We ran PBEsol on Sc transport along the (10-12)/[1-210] symmetric tilt grain boundary in hexagonal close-packed Ru (remark: the same calculation in r2SCAN missed its lab check) and found that its migration energy of the Sc–vacancy pair on Ru sites along [1-210] is 2.57 eV and its migration energy of the Sc–vacancy pair on Ru sites along [10-1-1] is 3.40 eV.